First-principles data

Compound & Symmetry & System & Theory & Remark & Result \\
\hline
CH6N4O4 & P21/c & at 8 GPa & r²SCAN+D4 & - & directionally averaged hole effective mass (harmonic mean) 2.138 m0 \\
C7H7ClN2S & P-1 & at p = 2 GPa & HSE06+D3 & doubtful & directionally averaged hole effective mass (harmonic mean) 2.265 m0 \\
C7H7NO2S4 & P21/c & at p = 3 GPa & PBEsol+D3(BJ) & doubtful & directionally averaged hole effective mass (harmonic mean) 4.881 m0 \\
C6H4ClNO2 & P-1 & at p = 4.5 GPa & r²SCAN+D3(BJ) & - & directionally averaged hole effective mass (harmonic mean) 2.711 m0 \\
IrAuS4 & P2/m & +2.25% biaxial strain in the (001) plane & TASK & doubtful & directionally averaged hole effective mass (harmonic mean) 0.871 m0 \\
TiGeO4 & I-4 & ε_biax = -0.75% in the (001) plane & BEEF-vdW & doubtful & directionally averaged hole effective mass (harmonic mean) 3.214 m0 \\
ordered MgSe0.5S0.5 & P-4m2 & ε_[100] = -3%, uniaxial & r2SCAN & doubtful & directionally averaged hole effective mass (harmonic mean) 0.639 m0 \\
Lu2C2N4O & C2/c & in the unit cell of La2C2N4O & r2SCAN & - & directionally averaged hole effective mass (harmonic mean) 1.451 m0 \\
n-butane (C4H10) & - & at p = 1 GPa & HSE06+D3 & doubtful & directionally averaged hole effective mass (harmonic mean) 3.494 m0 \\
MgSnP2O8 & C2/m & (010)-plane biaxial strain: +1%, cell clamped out of plane & r2SCAN & doubtful & directionally averaged hole effective mass (harmonic mean) 2.069 m0 \\
tetragonal SrSnO3 & - & ε_[110] = -2.4%, uniaxial & r2SCAN & doubtful & directionally averaged hole effective mass (harmonic mean) 1.473 m0 \\
Ga4AlB3P8 & Pmm2 & - & PBEsol & doubtful: the gap is so narrow that the bands may be inverted & directionally averaged hole effective mass (harmonic mean) 0.256 m0 \\
GaAl5P4As2 & Cm & (001)-plane biaxial strain: +2%, cell clamped out of plane & LDA & - & directionally averaged hole effective mass (harmonic mean) 0.318 m0; strain-induced change in total energy 9.791 meV atom⁻¹; half-trace of the in-plane stress tensor (compression negative) 3.629 GPa \\
Sb4Se2S3 & C2/c & - & r²SCAN-L & - & directionally averaged hole effective mass (harmonic mean) 0.264 m0; median optical transition energy 3.316 eV \\
MgCdZn4Se6 & P3m1 & -2.25% axial strain along [1-100] at fixed cross-section & r2SCAN & - & directionally averaged hole effective mass (harmonic mean) 0.453 m0; strain-induced change in total energy 4.005 meV atom⁻¹; axial stress under uniaxial loading (tensile positive) -2.245 GPa \\
BaCuSeF & P4/nmm & in the unit cell of SrCuSeF & WC & - & directionally averaged hole effective mass (harmonic mean) 0.616 m0 \\
LiAgB2S4 & I-4 & +2.25% shear deformation between [110] and [001] & PBEsol & doubtful & directionally averaged hole effective mass (harmonic mean) 0.990 m0 \\
C13H10N4Se5 & C2 & - & rVV10 & doubtful: the cells may differ in a second way, such as a distortion that only some of them made, so their differences needn't come from the stated change & directionally averaged hole effective mass (harmonic mean) 1.115 m0 \\
SiH3Br & Cmc21 & - & rVV10 & doubtful & directionally averaged hole effective mass (harmonic mean) 1.314 m0 \\
MgTiSi2O7 & C2 & - & mBJ & doubtful & directionally averaged hole effective mass (harmonic mean) 3.506 m0 \\
Yb2O2Se & P-3m1 & at p = 3 GPa & r2SCAN & 4f levels left out & directionally averaged hole effective mass (harmonic mean) 0.593 m0; G_VRH 79.26 GPa; Young's modulus E in the Hill approximation 201.1 GPa; C11 239.2 GPa; C12 105.2 GPa \\
RbKS5 & Cm & in the unit cell of RbKSe5 & vdW-DF-C09 & - & directionally averaged hole effective mass (harmonic mean) 0.916 m0 \\
Bi2GeO5 & Cmc21 & - & PBEsol & - & directionally averaged hole effective mass (harmonic mean) 1.467 m0 \\
In2Al3P5 & R3m & -1% biaxial strain in the (0001) plane & PBEsol & - & directionally averaged hole effective mass (harmonic mean) 0.306 m0; strain-induced change in total energy 2.358 meV atom⁻¹; half-trace of the in-plane stress tensor (compression negative) -1.685 GPa \\
MgMnO2 & P21/m & +2.25% shear deformation between [100] and [010] & r2SCAN & doubtful: two programs disagree under PBEsol & directionally averaged hole effective mass (harmonic mean) 7.165 m0 \\
La2GeBr2 & P-3m1 & - & PBEsol+D3(BJ) & doubtful & directionally averaged hole effective mass (harmonic mean) 0.838 m0 \\
SiCl4 & I-43m & at p = 0.5 GPa & PBEsol+D3(BJ) & - & directionally averaged hole effective mass (harmonic mean) 2.219 m0 \\
Pb7S6Te & R-3m & - & PBEsol & doubtful: the gap is so narrow that the bands may be inverted & directionally averaged hole effective mass (harmonic mean) 0.105 m0 \\
C6H11NO2 & Pna21 & at p = 4 GPa & rVV10 & doubtful & directionally averaged hole effective mass (harmonic mean) 1.853 m0 \\
La4PtO8 & Cmmm & at p = 3 GPa & HSE06 & doubtful & directionally averaged hole effective mass (harmonic mean) 4.660 m0 \\
NaAgMnTe2 & Cm & at 1.5 GPa & PBEsol & - & directionally averaged hole effective mass (harmonic mean) 0.313 m0; max. atomic spin moment ms 4.031 μB \\
ordered Cs0.5Rb0.5F2 & I41/amd & - & r2SCAN & doubtful & directionally averaged hole effective mass (harmonic mean) 1.051 m0 \\